Rb4Au3Cl [Im-3m] was studied in r²SCAN, where its magnetization M equals 0.00 μB per atom.

NiO6Rh3 [R3] was studied in r²SCAN, where its bulk modulus equals 234 GPa.

MnGeO4 [Pmn21] (temperature: 300, grain: 20) was studied in r²SCAN, where its four-phonon contribution to the total scattering rate of heat-carrying phonons at room temperature (BTE, r2SCAN) equals 2.8 % and its mean free path above which phonons carry half of the heat at room temperature (Boltzmann transport, r²SCAN) equals 83.7 nm.

Mg2Mn3O8 [R-3m] (temperature: 300) was studied in Boltzmann equation in PET-OMat, on a structure that the potential relaxed and DFT didn't, where its mean lattice thermal conductivity κ_L at room temperature (BTE, machine learning potential) equals 19.10 W/(m·K), its maximum directional lattice thermal conductivity κ_lat at room temperature (BTE with MLIP force constants) equals 21.91 W/(m·K), its lowest directional lattice thermal conductivity at room temperature from the Boltzmann transport equation with a machine-learning interatomic potential equals 13.47 W/(m·K), its κ_L anisotropy (max/min) at room temperature from the phonon BTE with an ML potential equals 1.63, its orientation-averaged phonon thermal conductivity at room temperature excluding phonon-isotope scattering (BTE with MLIP force constants) equals 19.20 W/(m·K) and its average phonon linewidth as a percentage of frequency at room temperature from a BTE calculation with a machine learning potential (MLP) equals 1.03 %.

Si27As4 [I-43m] was studied in r2SCANh, where its calculated direct band gap equals 1.22 eV, its theoretical density equals 2.76 g/cm^3 and its energy above the lowest-energy combination of other phases equals 24 meV per atom.

In the lab, F3OV (phase not stated) shows a density of 2.459 g/cm³ (293 K, pycnometry). Within r2SCAN+U+rVV10, F3OV [Cmcm] is found to have a theoretical density of 3.18 g/cm^3.

Within r²SCAN, GeMg2Te4 [Pnma] is found to have a theoretical density of 4.87 g/cm^3, an energy above the lowest-energy combination of other phases of 23 meV per atom and a cohesive energy of the solid of 2.94 eV per atom.

MgNiO3 [R-3] (wavelength: 193) was studied in HSE, where its n(193 nm, HSE06) equals 0.76 and its birefringence at 193 nm from the HSE06 band structure equals 0.041.